DFT results

## Bi3TmTl4S8 in R-3m
r2SCAN+rVV10 results
conduction-band density-of-states effective mass: 0.20 m_e
effective density of states in the conduction band at 300 K: 2.2e+18 per cm³
energy separation to the next conduction band: 0.27 eV
valence-band hole effective mass: 0.37 m_e
mdh*: 0.34 m_e
Nv at 300 K: 4.9e+18 per cm³

## MgNaKH4 in Cmcm
DFT (r2SCAN) results
conduction-band density-of-states effective mass: 0.99 m_e
effective density of states in the conduction band at 300 K: 2.5e+19 per cm³
energy separation to the next conduction band: 0.00 eV
valence-band hole effective mass: 1.5 m_e
mdh*: 4.9 m_e
Nv at 300 K: 2.8e+20 per cm³

## Tl3O2H in C2/m
r2SCAN+rVV10 results
conduction-band density-of-states effective mass: 2.3 m_e
effective density of states in the conduction band at 300 K: 8.5e+19 per cm³
energy separation to the next conduction band: 0.51 eV
valence-band hole effective mass: 1.3 m_e
mdh*: 3.9 m_e
Nv at 300 K: 2e+20 per cm³

## Ag2CuBr4 in I-42m
r2SCAN+rVV10 results
conduction-band density-of-states effective mass: 9.0 m_e
effective density of states in the conduction band at 300 K: 6.7e+20 per cm³
energy distance to the next-lowest conduction band with the same spin orientation: 1.89 eV
valence-band hole effective mass: 1.1 m_e
mdh*: 1.0 m_e
Nv at 300 K: 2.6e+19 per cm³

## SnCa2GeTe4 in P2/m
r2SCAN+rVV10 results
conduction-band density-of-states effective mass: 0.38 m_e
effective density of states in the conduction band at 300 K: 5.9e+18 per cm³
energy separation to the next conduction band: 0.10 eV
valence-band hole effective mass: 0.41 m_e
mdh*: 0.37 m_e
Nv at 300 K: 5.6e+18 per cm³

## Mn2Fr3Br7 in I4/mmm
r2SCAN+U+rVV10 results
conduction-band density-of-states effective mass: 0.40 m_e
effective density of states in the conduction band at 300 K: 6.3e+18 per cm³
energy distance to the next-lowest conduction band with the same spin orientation: 0.19 eV
valence-band hole effective mass: 3.6 m_e
mdh*: 6.9 m_e
Nv at 300 K: 4.5e+20 per cm³

## CsK4GaO4 in Pbca
DFT (r2SCAN) results
conduction-band density-of-states effective mass: 0.42 m_e
effective density of states in the conduction band at 300 K: 6.9e+18 per cm³
energy separation to the next conduction band: 0.32 eV
valence-band hole effective mass: 20 m_e
mdh*: 18 m_e
Nv at 300 K: 1.8e+21 per cm³

## C12H22Si2 in P21/c
r2SCAN+rVV10 results
conduction-band density-of-states effective mass: 7.8 m_e
effective density of states in the conduction band at 300 K: 5.5e+20 per cm³
energy separation to the next conduction band: 0.00 eV
valence-band hole effective mass: 5.1 m_e
mdh*: 4.3 m_e
Nv at 300 K: 2.2e+20 per cm³

## LiAgPuBr6 in P-31c
r2SCAN+rVV10 results
conduction-band density-of-states effective mass: 6.3 m_e
effective density of states in the conduction band at 300 K: 4e+20 per cm³
energy distance to the next-lowest conduction band with the same spin orientation: 0.00 eV
energy separation to the opposite-spin conduction band minimum: 1.30 eV
valence-band hole effective mass: 3.5 m_e
mdh*: 4.1 m_e

## CsPrCr2O8 in P-3m1
DFT (r2SCAN) results
conduction-band density-of-states effective mass: 3.0 m_e
effective density of states in the conduction band at 300 K: 1.3e+20 per cm³
energy separation to the next conduction band: 0.00 eV
valence-band hole effective mass: 5.1 m_e
mdh*: 7.3 m_e
Nv at 300 K: 5e+20 per cm³

## CeCs2Br4Cl2 in C2/m
r2SCAN+rVV10 results
conduction-band density-of-states effective mass: 37 m_e
effective density of states in the conduction band at 300 K: 5.6e+21 per cm³
energy separation to the next conduction band: 0.16 eV
valence-band hole effective mass: 2.9 m_e
mdh*: 5.4 m_e
Nv at 300 K: 3.2e+20 per cm³

## C12H16B2CaO6 in P-1
r2SCAN+rVV10 results
conduction-band density-of-states effective mass: 4.1 m_e
effective density of states in the conduction band at 300 K: 2.1e+20 per cm³
energy separation to the next conduction band: 0.00 eV
valence-band hole effective mass: 15 m_e
mdh*: 11 m_e
Nv at 300 K: 8.6e+20 per cm³

## RaAg2O4 in I41/a
DFT (r2SCAN) results
conduction-band density-of-states effective mass: 28 m_e
effective density of states in the conduction band at 300 K: 3.7e+21 per cm³
energy separation to the next conduction band: 0.00 eV
valence-band hole effective mass: 5.5 m_e
mdh*: 12 m_e
Nv at 300 K: 1.1e+21 per cm³

## Ti2Ba5N6 in P-1
DFT (r2SCAN) results
conduction-band density-of-states effective mass: 1.1 m_e
effective density of states in the conduction band at 300 K: 3e+19 per cm³
energy separation to the next conduction band: 0.26 eV
valence-band hole effective mass: 3.9 m_e
mdh*: 8.1 m_e
Nv at 300 K: 5.8e+20 per cm³

## Pb(SeH)Br in C2/m
r2SCAN+rVV10 results
conduction-band density-of-states effective mass: 0.99 m_e
effective density of states in the conduction band at 300 K: 2.5e+19 per cm³
energy separation to the next conduction band: 0.88 eV
valence-band hole effective mass: 0.95 m_e
mdh*: 1.9 m_e
Nv at 300 K: 6.3e+19 per cm³

## TlLiS in P4/nmm
r2SCAN+rVV10 results
conduction-band density-of-states effective mass: 0.78 m_e
effective density of states in the conduction band at 300 K: 1.7e+19 per cm³
energy separation to the next conduction band: 0.78 eV
valence-band hole effective mass: 0.79 m_e
mdh*: 1.1 m_e
Nv at 300 K: 2.9e+19 per cm³

## Ba2B2O5 in P-1
DFT (r2SCAN) results
conduction-band density-of-states effective mass: 0.56 m_e
effective density of states in the conduction band at 300 K: 1.1e+19 per cm³
energy separation to the next conduction band: 0.73 eV
valence-band hole effective mass: 5.2 m_e
mdh*: 6.8 m_e
Nv at 300 K: 4.5e+20 per cm³

## GaCeRbS4 in P2_1/m
r2SCAN+rVV10 results
conduction-band density-of-states effective mass: 26 m_e
effective density of states in the conduction band at 300 K: 3.3e+21 per cm³
energy separation to the next conduction band: 0.00 eV
valence-band hole effective mass: 0.66 m_e
mdh*: 1.2 m_e
Nv at 300 K: 3.4e+19 per cm³

## ZrCrBa2O6 in I4/mmm
r2SCAN+U results
conduction-band density-of-states effective mass: 1.6 m_e
effective density of states in the conduction band at 300 K: 5.2e+19 per cm³
energy distance to the next-lowest conduction band with the same spin orientation: 1.45 eV
valence-band hole effective mass: 3.3 m_e
mdh*: 5.1 m_e
Nv at 300 K: 2.9e+20 per cm³

## AlGaMnO4 in Cmcm
r2SCAN+U results
conduction-band density-of-states effective mass: 0.35 m_e
effective density of states in the conduction band at 300 K: 5.2e+18 per cm³
energy distance to the next-lowest conduction band with the same spin orientation: 2.96 eV
valence-band hole effective mass: 1.8 m_e
mdh*: 5.2 m_e
Nv at 300 K: 3e+20 per cm³

## RuEuCa2O6 in Pc
DFT (r2SCAN) results
conduction-band density-of-states effective mass: 12 m_e
effective density of states in the conduction band at 300 K: 9.8e+20 per cm³
energy distance to the next-lowest conduction band with the same spin orientation: 0.00 eV
valence-band hole effective mass: 7.9 m_e
mdh*: 6.4 m_e
Nv at 300 K: 4.1e+20 per cm³

## Cs2OsBrCl5 in I4mm
r2SCAN+rVV10 results
conduction-band density-of-states effective mass: 5.6 m_e
effective density of states in the conduction band at 300 K: 3.4e+20 per cm³
energy distance to the next-lowest conduction band with the same spin orientation: 0.01 eV
valence-band hole effective mass: 4.3 m_e
mdh*: 4.1 m_e
Nv at 300 K: 2e+20 per cm³

## C6H7BrClN in P-1
r2SCAN+rVV10 results
conduction-band density-of-states effective mass: 4.8 m_e
effective density of states in the conduction band at 300 K: 2.7e+20 per cm³
energy separation to the next conduction band: 0.00 eV
valence-band hole effective mass: 3.0 m_e
mdh*: 3.8 m_e
Nv at 300 K: 1.8e+20 per cm³

## InCd2LiSe4 in Cm
r2SCAN+rVV10 results
conduction-band density-of-states effective mass: 0.16 m_e
effective density of states in the conduction band at 300 K: 1.7e+18 per cm³
energy separation to the next conduction band: 1.08 eV
valence-band hole effective mass: 0.97 m_e
mdh*: 1.2 m_e
Nv at 300 K: 3.3e+19 per cm³